Simulation summary

We ran ωB97X-D3(BJ) on the formation of Al(CH2)(CH3)Cl and HCl from Al(CH3)2Cl and a free Cl atom via gas-phase abstraction and found that its first reactant's reacting C–H bond length is 1.10 Å, its first-reactant Mayer bond order for the C–H bond that undergoes reaction is 0.93, its first reactant's Hirshfeld charge on aluminum is 0.58 e and its Hirshfeld charge of the reaction-site C atom in the first reactant is -0.31 e. When the reaction [CHO2]* + Hf(NMe2)4 → NMe2* + [CHO2]Hf(NMe2)3* (Hf(NMe2)4 = tetrakis(dimethylamido)hafnium) at a full inhibitor layer of HCOOH (bound by HCOOH → CHO2* + ½ H2; 7.6 per nm²) on clean Ru(0001) surface (slab cell with a surface area of 1.57 nm²) is calculated with r²SCAN+rVV10 (remark: not checked against measurements; includes a rearrangement of the surface), the energy change of reaction from isolated reactants to adsorbed products is -0.36 eV. We ran optB88-vdW//r²SCAN+rVV10 on the reaction C5HF6O2* + H* → Hhfac at a full inhibitor layer of hexafluoroacetylacetone (enol) (bound by Hhfac + NH2* → C5HO2F6* + NH3; 1.7 per nm²) on a-Si3N4 with 4.3 NH2/nm² and 4.3 NH/nm² (slab cell with a surface area of 1.16 nm²) (remark: r2SCAN+rVV10 missed its lab check on layers' densities and losses; its edge-sharing tetrahedra may be unusually reactive; one patch of a glass that a learned potential made; the slab has a lower form) and found that its activation energy is 3.62 eV, its ΔE_rxn to the adsorbed products is 3.20 eV, its energy change of reaction, with the gaseous product released from the surface is 4.16 eV and its energy of desorption of the volatile product is 0.96 eV. When Cl⁻ formation from gas-phase CoCl2(AsH3)⁻ by neutral loss of CoCl(AsH3) is calculated with ωB97M-V//ωB97X-D3(BJ) (remark: not checked against measurements), the ΔE of dissociation at 0 K is 2.04 eV. When 2H-MoTe2 (P63/mmc) with Nb on 12.5% of the Mo sites (1.6×10²¹ cm⁻³) (bulk layered crystal, periodic array of neutral dopants, at the undoped r2SCAN+rVV10 lattice, no spin-orbit coupling) is calculated with r²SCAN on r²SCAN+rVV10 geometries (remark: not checked against measurements; the sampled k-points may miss some valleys), the distance of EF below the VB edge (undoped host, equal number of holes, jellium countercharge) is 0.228 eV. We ran rev-vdW-DF2 on CH3N(CH2)CH2* → CH3N(CH)CH2* + H* on Ni(111) (remark: not checked against measurements) and found that its ΔEr (each adsorbed species calculated separately) is -0.11 eV. When gaseous Ge(OEt)2⁺ (doublet, rearranged, cation of: diethoxogermanium) is calculated with ωB97X-D3(BJ), the zero-point energy correction is 3.779 eV. When interstitial H in amorphous InGaZnO4 (cooled at 270 K/ps) (168-atom sample no. 3) is calculated with DD-PBE0 + transition-state theory with r²SCAN prefactors (remark: a learned potential made the glass; the activation energy is too high, to judge by measurements), the Arrhenius activation energy of the defect diffusivity (q = +1, 100–400 °C) is 1.58 eV and the log10 of the frequency factor D0 for diffusion in cm²/s, charge +1, 100–400 °C is -1.2. We ran transition-state theory on optB88-vdW//r²SCAN+rVV10 on the reaction MoO2(acac)2 → MoO(acac)2* + O* (with further changes of bonds; MoO2(acac)2 = bis(acetylacetonato)dioxomolybdenum) on clean (001) surface of C54-type TiSi2 (1.57 nm² supercell, gas pressure 10 Pa) (remark: r2SCAN+rVV10 missed its lab check on sticking probabilities; a higher saddle may lie on the way; its electronic state is in doubt; other bonds change too; the slab has a lower form) and found that its common logarithm of the rate coefficient for the reverse process (per second) at 250 °C is 8.3 and its log10 of the reactive sticking coefficient at 250 °C is 0.0. We ran r²SCAN on r²SCAN+rVV10 geometries on a free-standing (100) slab of tetragonal (P42/nmc) HfO2 with 8 cation layers (indices referred to a 3.6 × 3.6 × 5.2 Å cell, 1 O adsorbed as peroxide per 37 Å² surface cell on each side) (remark: not checked against measurements; it may have no barrier to the lower form; rough, as the bare film leaves this phase; only metastable) and found that its energy change on O2 uptake by the bare film to form peroxide, per oxygen atom added (negative if favored) is 0.912 eV. When the gas-phase dissociative electron attachment e⁻ + AsBr → As + Br⁻ is calculated with ωB97M-V//ωB97X-D3(BJ) (remark: not checked against measurements), the 0 K thermochemical threshold energy is -0.66 eV. We ran HSE06 on r²SCAN geometries on an O atom (bonded to 2 In and 1 Ga; 3.20 Å from the defect) at an O vacancy holding one H (charge +1; as H on metal; the missing O was bonded to 2 In and 1 Ga; nearest metals In at 1.8 Å, In at 2.0 Å, Ga at 2.8 Å, In at 3.6 Å and Ga at 3.7 Å) in amorphous In-Ga oxide (In:Ga = 1:1) (remark: such values missed their lab check; a learned potential made the glass; includes a lasting rearrangement of the glass) and found that its ¹⁷O C_Q is 5.53 MHz.